{"formula": "isolated La⁰–Hg⁰ atom pair", "case": "lowest state found, head-on (180° c.m. scattering), c.m. energies", "xc": "scalar-relativistic r²SCAN", "remark": "not checked against measurements; r2SCAN's free La atom has a configuration that isn't the lowest in CCSD(T)", "distance of closest approach at 1 eV [Å]": 2.410, "distance of closest approach at 3 eV [Å]": 2.198, "distance of closest approach at 10 eV [Å]": 1.897, "distance of closest approach at 30 eV [Å]": 1.603, "distance of closest approach at 100 eV [Å]": 1.292}
{"formula": "isolated Ni⁰–Cs⁰ atom pair", "case": "lowest state found, head-on (180° c.m. scattering), c.m. energies", "xc": "scalar-relativistic CCSD(T)", "remark": "not checked against measurements; less sure, as one determinant describes the pair poorly", "distance of closest approach at 1 eV [Å]": 2.000, "distance of closest approach at 3000 eV [Å]": 0.4553}